Pb3SSe2 (space group C2/m, #12), Immm-type ordering by MS0 (remark: doubtful: it includes the strain energy of another functional's geometry) → energy relative to the C2/c ordering 0.163 meV/atom
NiPd3Au3Al (space group C2) by SevenNet-0 (machine-learned potential) → energy relative to the C2/c ordering 5.571 meV/atom